Compound, Case, Functional, Remark, Initial-state O 1s binding-energy shift (relative to its element's mean in the defect-free film) [eV], Initial-state O 1s binding-energy shift (relative to the same atom without the defect) [eV]
amorphous indium gallium zinc oxide with an atomic ratio of In:Ga:Zn = 2:1:3, "O atom (bonded to 2 In and 1 Ga; 3.06 Å from the defect) at an O vacancy holding one H (charge -1; as H on metal; the missing O was bonded to 2 In and 2 Zn; nearest metals In at 2.2 Å, In at 2.3 Å, Zn at 2.4 Å, Ga at 2.9 Å and Zn at 3.0 Å)", DFT (r2SCAN), "not checked against measurements; a learned potential made the glass; it may ionize in a larger cell; metals trap two of the electrons, and in HSE06 such forms are almost never as stable as charge +1; without the cell's charged background, about 0.2 eV higher per unit of positive charge; with the core hole its sign may differ", -0.26, -0.06
amorphous indium gallium zinc oxide with an atomic ratio of In:Ga:Zn = 2:1:2, "O atom (bonded to 2 In, 1 Ga and 1 Zn; 3.37 Å from the defect) at an O vacancy (charge +2; the missing O was bonded to 3 In and 1 Zn; nearest metals Zn at 2.0 Å, In at 2.2 Å, In at 2.6 Å, Zn at 2.8 Å and In at 3.2 Å)", DFT (r2SCAN), "not checked against measurements; a learned potential made the glass; without the cell's charged background, about 0.2 eV higher per unit of positive charge; with the core hole its sign may differ", -0.26, 0.10
a-GaZnO (Ga:Zn = 1:1), "O atom (bonded to 1 Ga and 2 Zn; 3.58 Å from the defect) at an O vacancy (charge 0; the missing O was bonded to 2 Ga and 1 Zn; nearest metals Ga at 1.7 Å, Zn at 1.9 Å, Ga at 2.9 Å, Ga at 3.0 Å and Ga at 3.6 Å)", DFT (r2SCAN), not checked against measurements; a learned potential made the glass; includes a lasting rearrangement of the glass; with the core hole its sign may differ, -0.57, 0.04
amorphous In-Ga-Zn oxide (In:Ga:Zn = 3:2:1), "O atom (bonded to 1 In, 1 Ga and 1 Zn; 3.77 Å from the defect) at an O vacancy (charge +2; the missing O was bonded to 1 In, 1 Ga and 1 Zn; nearest metals Ga at 2.1 Å, Zn at 2.1 Å, In at 2.2 Å, Ga at 3.1 Å and Ga at 3.3 Å)", DFT (r2SCAN), "not checked against measurements; a learned potential made the glass; without the cell's charged background, about 0.2 eV higher per unit of positive charge; with the core hole its sign may differ", 0.25, -0.15
a-InZnO (In:Zn = 2:1), "O atom (bonded to 1 In and 3 Zn; 2.92 Å from the defect) at an O vacancy holding two H (charge +2; as one H on metal and a hydroxyl; the missing O was bonded to 2 In and 2 Zn; nearest metals Zn at 2.2 Å, In at 2.2 Å, Zn at 2.3 Å, In at 2.6 Å and In at 2.9 Å)", DFT (r2SCAN), "not checked against measurements; a learned potential made the glass; includes a lasting rearrangement of the glass; without the cell's charged background, about 0.2 eV higher per unit of positive charge; with the core hole its sign may differ", 0.03, 0.20
a-InGaO (In:Ga = 1:2), "O atom (bonded to 2 In and 1 Ga; 2.78 Å from the defect) at an O vacancy holding one H (charge -1; as H on metal; the missing O was bonded to 2 In and 1 Ga; nearest metals Ga at 1.6 Å, In at 2.4 Å, In at 2.5 Å, Ga at 3.2 Å and Ga at 3.4 Å)", DFT (r2SCAN), "not checked against measurements; a learned potential made the glass; metals trap two of the electrons, and in HSE06 such forms are almost never as stable as charge +1; includes a lasting rearrangement of the glass; without the cell's charged background, about 0.2 eV higher per unit of positive charge; with the core hole its sign may differ", 0.08, 0.27
amorphous In-Ga oxide (In:Ga = 1:1), "O atom (bonded to 1 In and 2 Ga; 3.51 Å from the defect) at an O vacancy with one H 2.6 Å away (charge -1; as H on metal; the missing O was bonded to 2 In and 1 Ga; the metals nearest to the vacant site are Ga at 1.6 Å, In at 1.9 Å, In at 2.0 Å, Ga at 3.6 Å and In at 3.7 Å)", DFT (r2SCAN), "not checked against measurements; a learned potential made the glass; metals trap two of the electrons, and in HSE06 such forms are almost never as stable as charge +1; without the cell's charged background, about 0.2 eV higher per unit of positive charge; with the core hole its sign may differ", -0.12, -0.14
a-InGaO (In:Ga = 2:1), "O atom (bonded to 3 Ga; 2.49 Å from the defect) at an O vacancy (charge 0; the missing O was bonded to 2 In and 1 Ga; nearest metals Ga at 1.7 Å, In at 1.9 Å, In at 2.4 Å, In at 3.0 Å and Ga at 3.1 Å)", DFT (r2SCAN), not checked against measurements; a learned potential made the glass; with the core hole its sign may differ, 0.36, -0.10
amorphous indium gallium zinc oxide with an atomic ratio of In:Ga:Zn = 3:1:1, "O atom (bonded to 3 In; 3.61 Å from the defect) at interstitial H (charge +1; as a hydroxyl; nearest metals In at 2.6 Å, Ga at 2.7 Å, In at 2.7 Å, In at 2.9 Å and In at 3.0 Å)", DFT (r2SCAN), "not checked against measurements; a learned potential made the glass; without the cell's charged background, about 0.2 eV higher per unit of positive charge; with the core hole its sign may differ", 0.32, 0.10
amorphous In-Ga-Zn oxide (In:Ga:Zn = 5:1:6), "O atom (bonded to 2 In and 2 Zn; 3.18 Å from the defect) at an O vacancy holding two H (charge +2; as one H on metal and a hydroxyl; the missing O was bonded to 1 In and 2 Zn; nearest metals Zn at 1.9 Å, Zn at 2.0 Å, In at 2.2 Å, Zn at 2.7 Å and Zn at 3.1 Å)", DFT (r2SCAN), "not checked against measurements; a learned potential made the glass; without the cell's charged background, about 0.2 eV higher per unit of positive charge; with the core hole its sign may differ", 0.19, -0.15
a-GaZnO (Ga:Zn = 1:2), "O atom (bonded to 1 Ga and 2 Zn; 3.08 Å from the defect) at interstitial H (charge -1; as H on metal; nearest metals Zn at 1.6 Å, Zn at 1.6 Å, Ga at 3.0 Å, Zn at 3.5 Å and Zn at 3.6 Å)", DFT (r2SCAN), "not checked against measurements; a learned potential made the glass; usually not the lowest form at this charge; includes a lasting rearrangement of the glass; without the cell's charged background, about 0.2 eV higher per unit of positive charge; with the core hole its sign may differ", -0.49, 0.13
a-InGaO (In:Ga = 1:5), "O atom (bonded to 3 Ga; 2.41 Å from the defect) at an O vacancy holding one H (charge -1; as H on metal; the missing O was bonded to 3 Ga; nearest metals Ga at 1.6 Å, Ga at 1.8 Å, Ga at 2.5 Å, Ga at 3.4 Å and Ga at 3.6 Å)", DFT (r2SCAN), "not checked against measurements; a learned potential made the glass; metals trap two of the electrons, and in HSE06 such forms are almost never as stable as charge +1; without the cell's charged background, about 0.2 eV higher per unit of positive charge; with the core hole its sign may differ", 0.08, -0.43
a-InZnO (In:Zn = 1:2), "O atom (bonded to 2 In and 3 Zn; 2.96 Å from the defect) at an O vacancy with one H 2.9 Å away (charge -1; as H on metal; the missing O was bonded to 1 In and 3 Zn; the metals nearest to the vacant site are Zn at 1.5 Å, Zn at 1.6 Å, Zn at 1.9 Å, In at 2.7 Å and In at 2.9 Å)", DFT (r2SCAN), "not checked against measurements; a learned potential made the glass; metals trap two of the electrons, and in HSE06 such forms are almost never as stable as charge +1; without the cell's charged background, about 0.2 eV higher per unit of positive charge; with the core hole its sign may differ", 0.04, 0.15
amorphous In-Ga-Zn oxide (In:Ga:Zn = 4:1:1), "O atom (bonded to 4 In; 2.65 Å from the defect) at an O vacancy with one H 3.5 Å away (charge -1; as H on metal; the missing O was bonded to 2 In and 1 Ga; the metals nearest to the vacant site are In at 1.7 Å, In at 1.8 Å, In at 2.1 Å, In at 3.0 Å and In at 3.6 Å)", DFT (r2SCAN), "not checked against measurements; a learned potential made the glass; it may ionize in a larger cell; metals trap two of the electrons, and in HSE06 such forms are almost never as stable as charge +1; without the cell's charged background, about 0.2 eV higher per unit of positive charge; with the core hole its sign may differ", 0.26, 0.07
a-InZnO (In:Zn = 1:5), "O atom (bonded to 4 Zn; 2.87 Å from the defect) at an O vacancy (charge 0; the missing O was bonded to 4 Zn; nearest metals Zn at 1.6 Å, Zn at 1.8 Å, Zn at 1.8 Å, Zn at 2.2 Å and Zn at 2.7 Å)", DFT (r2SCAN), not checked against measurements; a learned potential made the glass; it may ionize in a larger cell; with the core hole its sign may differ, -0.24, -0.05
amorphous indium gallium zinc oxide with an atomic ratio of In:Ga:Zn = 1:1:2, "O atom (bonded to 2 In and 1 Zn; to 2 In and 2 Zn without the defect; 2.23 Å from the defect) at an O vacancy (charge +2; the missing O was bonded to 2 In and 1 Ga; nearest metals In at 2.3 Å, In at 2.3 Å, Ga at 3.2 Å, Ga at 3.3 Å and Ga at 3.3 Å)", DFT (r2SCAN), "not checked against measurements; a learned potential made the glass; includes a lasting rearrangement of the glass; without the cell's charged background, about 0.2 eV higher per unit of positive charge; with the core hole its sign may differ", -0.05, 0.13
amorphous InGaZnO4, "O atom (bonded to 1 In and 2 Ga; 3.89 Å from the defect) at an O vacancy holding one H (charge -1; as H on metal; the missing O was bonded to 1 In, 2 Ga and 1 Zn; nearest metals Ga at 1.5 Å, Zn at 1.7 Å, In at 2.4 Å, Ga at 2.5 Å and Ga at 2.9 Å)", DFT (r2SCAN), "not checked against measurements; a learned potential made the glass; it may ionize in a larger cell; metals trap two of the electrons, and in HSE06 such forms are almost never as stable as charge +1; without the cell's charged background, about 0.2 eV higher per unit of positive charge; with the core hole its sign may differ", 0.45, -0.07
amorphous indium gallium zinc oxide with an atomic ratio of In:Ga:Zn = 2:3:1, "O atom (bonded to 1 In and 2 Ga; 3.49 Å from the defect) at interstitial H (charge -1; as H on metal; nearest metals Ga at 1.6 Å, In at 1.9 Å, Ga at 2.9 Å, In at 3.3 Å and Ga at 3.4 Å)", DFT (r2SCAN), "not checked against measurements; a learned potential made the glass; usually not the lowest form at this charge; includes a lasting rearrangement of the glass; without the cell's charged background, about 0.2 eV higher per unit of positive charge; with the core hole its sign may differ", -0.51, 0.05
a-GaZnO (Ga:Zn = 2:1), "O atom (bonded to 2 Ga and 1 Zn; 2.41 Å from the defect) at interstitial H (charge +1; as a hydroxyl; nearest metals Ga at 2.3 Å, Ga at 2.5 Å, Ga at 2.5 Å, Ga at 2.7 Å and Zn at 2.8 Å)", DFT (r2SCAN), "not checked against measurements; a learned potential made the glass; includes a lasting rearrangement of the glass; without the cell's charged background, about 0.2 eV higher per unit of positive charge; with the core hole its sign may differ", 0.22, 0.55
amorphous In2O3, "O atom (bonded to 3 In; to 4 In without the defect; 3.68 Å from the defect) at interstitial H (charge -1; as H on metal; nearest metals In at 1.8 Å, In at 2.0 Å, In at 3.1 Å, In at 3.2 Å and In at 3.2 Å)", DFT (r2SCAN), "not checked against measurements; a learned potential made the glass; usually not the lowest form at this charge; without the cell's charged background, about 0.2 eV higher per unit of positive charge; with the core hole its sign may differ", -0.02, -0.25
amorphous indium gallium zinc oxide with an atomic ratio of In:Ga:Zn = 1:4:1, "O atom (of a hydroxyl; neighbours Ga at 1.89 Å (which has 3 O), In at 2.22 Å (6 O); H at 0.983 Å; 0.98 Å from the defect) at an O vacancy holding two H (charge +2; as one H on metal and a hydroxyl; the missing O was bonded to 3 Ga; nearest metals Ga at 1.5 Å, Zn at 2.9 Å, Ga at 3.0 Å, Ga at 3.0 Å and Ga at 3.0 Å)", DFT (r2SCAN), "not checked against measurements; a learned potential made the glass; includes a lasting rearrangement of the glass; without the cell's charged background, about 0.2 eV higher per unit of positive charge; with the core hole its sign may differ", 0.41, 0.28
a-GaZnO (Ga:Zn = 5:1), "O atom (bonded to 3 Ga; 3.37 Å from the defect) at an O vacancy (charge +2; the missing O was bonded to 2 Ga and 1 Zn; nearest metals Ga at 2.0 Å, Ga at 2.1 Å, Zn at 2.5 Å, Ga at 3.6 Å and Zn at 3.7 Å)", DFT (r2SCAN), "not checked against measurements; a learned potential made the glass; without the cell's charged background, about 0.2 eV higher per unit of positive charge; with the core hole its sign may differ", 0.50, -0.19
a-InZnO (In:Zn = 1:3), "O atom (bonded to 1 In and 3 Zn; to 4 Zn without the defect; 3.24 Å from the defect) at interstitial H (charge -1; as a hydroxyl; nearest metals Zn at 2.2 Å, Zn at 2.4 Å, Zn at 2.5 Å, Zn at 2.5 Å and Zn at 2.6 Å)", DFT (r2SCAN), "not checked against measurements; a learned potential made the glass; it may ionize in a larger cell; metals trap two of the electrons, and in HSE06 such forms are almost never as stable as charge +1; without the cell's charged background, about 0.2 eV higher per unit of positive charge; with the core hole its sign may differ", 0.03, -0.29
amorphous In-Ga-Zn oxide (In:Ga:Zn = 5:1:3), "O atom (of a hydroxyl; neighbours In at 2.11 Å (which has 6 O), Zn at 2.13 Å (5 O); H at 1.008 Å; 1.01 Å from the defect) at interstitial H (charge +1; as a hydroxyl; nearest metals In at 2.5 Å, In at 2.6 Å, Zn at 2.6 Å, In at 2.7 Å and Zn at 2.7 Å)", DFT (r2SCAN), "not checked against measurements; a learned potential made the glass; without the cell's charged background, about 0.2 eV higher per unit of positive charge; with the core hole its sign may differ", 0.67, 0.76
a-GaZnO (Ga:Zn = 1:5), "O atom (bonded to 4 Zn; 3.55 Å from the defect) at an O vacancy (charge 0; the missing O was bonded to 2 Ga and 1 Zn; nearest metals Ga at 1.6 Å, Ga at 1.8 Å, Zn at 2.5 Å, Zn at 3.0 Å and Zn at 3.4 Å)", DFT (r2SCAN), not checked against measurements; a learned potential made the glass; with the core hole its sign may differ, -0.25, 0.24
amorphous indium gallium zinc oxide with an atomic ratio of In:Ga:Zn = 10:1:1, "O atom (bonded to 2 In, 1 Ga and 1 Zn; 3.03 Å from the defect) at an O vacancy (charge 0; the missing O was bonded to 2 In and 1 Ga; nearest metals In at 1.7 Å, Ga at 1.8 Å, In at 2.6 Å, Zn at 3.7 Å and Ga at 3.8 Å)", DFT (r2SCAN), not checked against measurements; a learned potential made the glass; with the core hole its sign may differ, 0.42, -0.17
amorphous indium gallium zinc oxide with an atomic ratio of In:Ga:Zn = 1:2:1, "O atom (bonded to 1 In and 2 Ga; 3.98 Å from the defect) at interstitial H (charge -1; as a hydroxyl; nearest metals Ga at 2.4 Å, Zn at 2.6 Å, In at 3.0 Å, Ga at 3.1 Å and Ga at 3.5 Å)", DFT (r2SCAN), "not checked against measurements; a learned potential made the glass; it may ionize in a larger cell; metals trap two of the electrons, and in HSE06 such forms are almost never as stable as charge +1; without the cell's charged background, about 0.2 eV higher per unit of positive charge; with the core hole its sign may differ", 0.14, 0.04
amorphous indium gallium zinc oxide with an atomic ratio of In:Ga:Zn = 2:1:1, "O atom (bonded to 3 In and 1 Ga; 2.98 Å from the defect) at an O vacancy holding two H (charge 0; as two H on metals; the missing O was bonded to 3 In; nearest metals In at 1.9 Å, In at 2.1 Å, In at 2.3 Å, In at 3.1 Å and Ga at 3.4 Å)", DFT (r2SCAN), not checked against measurements; a learned potential made the glass; with the core hole its sign may differ, 0.06, -0.14
a-InGaO (In:Ga = 3:1), "O atom (bonded to 2 In and 1 Ga; 1.99 Å from the defect) at interstitial H (charge -1; as a hydroxyl; nearest metals Ga at 2.3 Å, In at 2.6 Å, In at 2.8 Å, Ga at 3.0 Å and In at 3.3 Å)", DFT (r2SCAN), "not checked against measurements; a learned potential made the glass; the structure isn't a minimum in HSE06; it may ionize in a larger cell; metals trap two of the electrons, and in HSE06 such forms are almost never as stable as charge +1; includes a lasting rearrangement of the glass; without the cell's charged background, about 0.2 eV higher per unit of positive charge; with the core hole its sign may differ", 0.12, 0.44